DFT results

Q: What does r²SCAN give for the Y-Pt-Sn compound YPt2Sn2 (P4/nmm)?
A: The (ρλ)_max (worst transport axis) is 15.1 ×10⁻¹⁶ Ω m².

Task: estimate the r2SCAN+rVV10 result for the lithium protactinium plutonium chloride Li2PaPuCl8 (P-1).
Answer: ΔEf -2.21 eV/atom

Task: estimate the r²SCAN result for the V-Ni-Pd compound V2NiPd3 (Pmm2).
Answer: 44 component of the elastic stiffness tensor in Voigt notation 117 GPa, 55 component of the elastic stiffness tensor in Voigt notation 45.0 GPa and 66 component of the elastic stiffness tensor in Voigt notation 116 GPa

Task: estimate the r²SCAN result for the Ta-Sn-Bi compound Ta12Sn3Bi (Pmmm).
Answer: mean Bader charge on tantalum atoms 0.29 e, mean Bader charge on tin atoms -0.85 e and mean Bader charge on bismuth atoms -0.95 e

Q: What does r2SCAN+U+rVV10 shifted to the HSE06 gap give for MnBrF (P2_1/m)?
A: The principal refractive index at 589 nm (axis inclined 32° to c) is 1.77, the refractive index at 589 nm in a direction 53° from the a axis is 1.81 and the refractive index for 589 nm light polarised parallel to the b-axis is 1.82.

Q: What does r²SCAN give for the lithium silver iridium fluoride Li2AgIrF8 (Cmmm)?
A: The average volume per atom is 12.1 Å3/atom.

Q: What does r2SCAN+rVV10 give for Mg2Ba5Sb5F (Cmcm)?
A: The 44 component of the elastic stiffness tensor in Voigt notation is 22.4 GPa, the 55 component of the elastic stiffness tensor in Voigt notation is 35.0 GPa and the 66 component of the elastic stiffness tensor in Voigt notation is 25.8 GPa.

Task: estimate the r2SCAN+rVV10 result for C5H9N3S (P-1).
Answer: electric field gradient Vzz at S 21.5 ×10²¹ V/m², asymmetry parameter of the electric field gradient at S 0.44, absolute value of eQV_zz/h at the sulfur nucleus 36.0 MHz and maximum sulfur nuclear quadrupole resonance (NQR) frequency 18.6 MHz